Calculated properties

compound, system, functional, remark, "segregation energy of indium relative to the middle of the film, negative if favourable [eV per In]"
(100)-oriented freestanding β-Ga₂O₃ (C2/m) film 6 cation layers thick, "In-doped, 1 In for Ga per 35 Å² cell, dopants in the second cation plane, bare, 2 × 1 lateral supercell, indexing cell 12.2 × 3.0 × 5.8 Å", r²SCAN+rVV10, this method missed its lab check, -0.065
"unsupported w-AlN(0001) film (P6_3mc, 7 cation layers)", "p(2×2), +P face capped with 3 OH⁻ and −P face with 3 H⁺, 1 In on Al sites per 33 Å², dopants in the top cation layer of the +P face", LDA on r²SCAN+rVV10 geometries, the same calculation in r2SCAN+rVV10 missed its lab check, -1.033